With r²SCAN, we obtain for HfTiNb4 [Amm2] (1 + 1 superlattice) a mean nearest-neighbour (NN) distance of hafnium for a coordination number of 14 of 3.103 Å. With GGA-PBEsol, we obtain for Ga₂Mn₂SmLa [P4mm] (1/1 SL) a V/N of 20.7 A^3/atom. Calculations on Al2SeSCl2 [Pm] with mTASK yield a strong-absorption onset (α = 10 μm⁻¹) of 6.740 eV, a reflectivity at 589 nm of 8.087 %, a real refractive index (589 nm) of 1.795, a k (589 nm) of 0.000, a real refractive index (193 nm) of 2.309 and a k (193 nm) of 0.088. With HSE, we obtain for Hf2SiGeO8 [I-4m2] (1 + 1 superlattice) a harmonic mean of the directional hole effective masses of 2.661 m_e. With PBEsol+SOC, we obtain for AlCoSi [P4/nmm] a D(E) averaged from about 0.4 eV below to about 0.4 eV above EF of 0.516 states/eV per atom. Calculations on CdAgCuAuSc₄ [R3m] (1/1 SL) with optPBE-vdW yield a D(E) averaged from about 0.4 eV below to about 0.4 eV above EF of 0.967 states/eV per atom. Calculations on AlFe₂Ti [P4/mmm] with LDA (remark: doubtful: it includes the strain energy of another functional's geometry) yield a formation energy from the elements of -0.42 eV/atom. Calculations on CuLiSrO₂ [P-4m2] (2/2 SL) with vdW-DF-C09 yield a harmonic mean of the directional hole effective masses of 1.092 m_e.